Computed values

Calculations on an additional O atom in a-TiN (in one cell, at the most stable site, with nearby atoms Ti 1.94, Ti 1.94, Ti 2.01 Å away) with r²SCAN (remark: a most stable site has a host atom moved to another place, and a lower one may have been missed; a learned potential made the glass) yield a lowest of the three local vibrational mode (LVM) frequencies of O in the frozen host of 287 cm^-1, a middle of the three O normal-mode frequencies in a rigid host of 392 cm^-1 and a ν_max of the three O modes (host fixed) of 564 cm^-1.

With rev-vdW-DF2, we obtain for O absorbed interstitially just beneath the CoSi(100) surface with Co/Si termination (the most weakly bound atom of an adsorbed layer of 5.1 O atoms/nm² (4 per cell), with the others left on the surface, most stable site up to 2.15 Å deep) a smallest of the three oxygen vibration frequencies in the rigid-lattice approximation of 423 cm^-1, a second lowest of the three O normal-mode frequencies in a rigid host of 507 cm^-1 and an O local vibrational mode (LVM) frequency, highest of three, host frozen of 667 cm^-1.